At the r²SCAN level, hcp Zn (P63/mmc) shows a DOS near E_F (about ±0.2 eV) of 0.185 states/eV per atom, a mean carrier speed at the Fermi energy of 14.51 10⁵ m/s, an unscreened plasma energy averaged over polarisation directions of 9.163 eV, an intraband plasma energy for polarisation parallel to the basal plane of 8.089 eV, a Drude plasma energy ħω_p along the c axis of 11.00 eV and a direction-averaged ρλ of 9.625 10⁻¹⁶ Ω m². Experiment gives it a plasma energy of 10 eV and a plasma energy of 10.01 eV. According to vdW-DF-cx, TaTiNbN3 (I4mm) (on the lattice of HfTiNbN3) has a DOS near E_F (about ±0.2 eV) of 0.457 states/eV per atom. According to LDA, ScPt2In (Fm-3m) has a DOS near E_F (about ±0.2 eV) of 0.460 states/eV per atom and a mean carrier speed at the Fermi energy of 7.388 10⁵ m/s. At the LDA level, CoAs (P6₃/mmc) shows a DOS near E_F (about ±0.2 eV) of 0.612 states/eV per atom and a mean carrier speed at the Fermi energy of 4.787 10⁵ m/s. At the PBEsol level, NiAg2Al (F-43m) shows a DOS near E_F (about ±0.2 eV) of 0.411 states/eV per atom, a mean carrier speed at the Fermi energy of 8.561 10⁵ m/s, an elastic stiffness coefficient c11 of 139.8 GPa, an elastic stiffness coefficient c12 of 143.9 GPa and an elastic stiffness coefficient c44 of 48.24 GPa. At the PBEsol level, Pt₂Si (I4/mmm) (+0.5% biaxial strain in the (001) plane) shows a DOS near E_F (about ±0.2 eV) of 0.262 states/eV per atom, a mean carrier speed at the Fermi energy of 10.02 10⁵ m/s, an unscreened plasma energy averaged over polarisation directions of 7.201 eV, an intraband plasma energy for polarisation parallel to the basal plane of 6.038 eV, a Drude plasma energy ħω_p along the c axis of 9.091 eV and a direction-averaged ρλ of 10.68 10⁻¹⁶ Ω m². According to RPBE, Nb₂Si₂CN (P4mm) has a DOS near E_F (about ±0.2 eV) of 0.341 states/eV per atom. At the PW91 level, Ag₂CuAl (P3m1) shows a DOS near E_F (about ±0.2 eV) of 0.280 states/eV per atom and a mean carrier speed at the Fermi energy of 8.692 10⁵ m/s.